Simulation summary

According to HSE06 on r²SCAN geometries, a Ga atom (bonded to 4 O at 1.82 to 1.91 Å) (the higher in coupling of 2 such) in a-Ga-Zn-O (cation ratio Ga:Zn = 2:1) (defect-free, quenched sample 8) (remark: such values missed their lab check; a learned potential made the glass) has a ⁷¹Ga QCC (C_Q) of 19.3 MHz.

According to r²SCAN+rVV10, the reaction SiH4 → SiH3* + H* (dissociative adsorption) on clean monoclinic HfO2(-111) (1.31 nm² cell) has a zero-point energy correction to the activation barrier from the adsorbed state of -0.06 eV, a ZPE correction to the TS energy (relative to separated reactants) of 0.06 eV, a zero-point correction to the adsorption energy of the unreacted molecule of 0.12 eV and a ZPE correction to the reaction energy, separated reactants to product of 0.07 eV.